Compound  Space group  Case  Method  Remark  Result
CsZnP  P63/mmc  -  WC  -  electron effective mass 0.33 electron masses
Ir2SeSF2  Pm  -  HSE06+D3  -  highest zone-centre vibration of the computed cell 449.9 cm⁻¹; energy of mixing from IrSF and IrSeF in the R3m structure -0.025 meV/atom
Ti2WCu  Fm-3m  -  MS-B86bl  -  volume 15 Å³ per atom
VCu3  I4/mmm  -  HSE03  -  calculated band gap 0.0 eV
V2Al  Cmcm  +3% (010) biaxial strain, out-of-plane dimension fixed  PET-MAD-S 1.6 (machine-learned potential)  -  lowest optical phonon at the zone centre (negative if imaginary) 143.0 cm⁻¹
Y2CoNiB2N2  P-4m2  -  MACE-MPA-0 (machine-learned potential)  -  lowest optical phonon at the zone centre (negative if imaginary) 132.1 cm⁻¹
Ge4F4IBr3  Cm  -  r2SCAN+rVV10  -  volume 23 Å³ per atom
KLi2Sb  Fm-3m  -  DFT-PBEsol  -  bulk modulus 27 GPa
W4TiN5  P-6m2  -  PBEsol+DMFT  -  largest lasting moment of a d shell in the paramagnet 0.053 μB; largest instantaneous moment of a d shell 1.448 μB; mass enhancement of the quasiparticles 1.023
SnSi4C  Imm2  at 4 GPa  DFT (r2SCAN)  -  longest distance from Sn to its first shell of neighbours 2.234 Å; change in volume -3.591 %
RuNO2F6  Cmmm  at 4.5 GPa  r2SCAN+rVV10  -  largest spin moment on one atom 1.802 μB
Ti2GaC  R3m  -  PET-OMat-S (machine-learned potential)  without LO-TO splitting  highest zone-center phonon 642 cm⁻¹
Nb2N2SO  P-1  -  GW (G0W0 from r2SCAN)  -  calculated band gap 1.0 eV
Ba2SeH2  P-3m1  at 8 GPa  r2SCAN+D4  -  calculated smallest direct gap 2.148 eV
YSi2  P6/mmm  +1.2% shear strain between [0001] and [1-100]  DFT (LDA)  -  density of states within about 0.2 eV of the Fermi level 0.582 states/eV per atom; mean Fermi velocity 6.991 10⁵ m/s
AlB4N4P  R3m  -  PET-OMat-S (machine-learned potential)  -  formation energy -0.7 eV per atom